N_O defect near the interface between amorphous HfO2 and the amorphous InGa3Zn2O8 beneath it, site in the amorphous HfO2 film, 1.1 Å off interface 1, CN = 3 (Hf) / hybrid DFT (HSE06) (remark: one site in one model; includes a wider rearrangement of the stack; not converged with the cell's size; this method missed its lab check) / vertical CTL (+5 → +4) referenced to the VBM of a-InGa3Zn2O8: 3.58 eV / relaxation energy after the vertical transition from charge +5 to +4: 1.47 eV / vertical CTL (+4 → +5) referenced to the VBM of a-InGa3Zn2O8: 0.78 eV / relaxation energy after the vertical transition from charge +4 to +5: 1.32 eV / mass-weighted atomic displacement on charge capture or emission, ΔQ (+5/+4): 4.0 amu^½ Å
N on O's site near the interface of amorphous Al2O3 on amorphous InGa3Zn2O8, 6.3 Å into the amorphous InGa3Zn2O8 from interface 1, at a site bonded to 1 Ga + 2 In + 1 Zn / hybrid DFT (HSE06) (remark: one site in one model; a metastable level; the glass itself may hold the carrier; not converged with the cell's size; this method missed its lab check; includes rebonding) / vertical CTL (0 → +1) referenced to the VBM of a-InGa3Zn2O8: 0.25 eV / relaxation energy after the vertical transition from charge 0 to +1: 2.09 eV / mass-weighted atomic displacement on charge capture or emission, ΔQ (+1/0): 20.8 amu^½ Å